polar orthorhombic Hf0.5Zr0.5O2 (space group Pca2_1) with 6.25% of the cations replaced by Ba and 6.25% by W, at zero stress, single quasirandom Hf14Zr14Ba2W2O64 supercell without domain walls, tensor axes: 1 long axis, 3 along P (P = 0 in fluorite); HSE06 (remark: not checked against measurements); elastic constant C44 69 GPa; elastic constant C55 43 GPa; elastic constant C66 76 GPa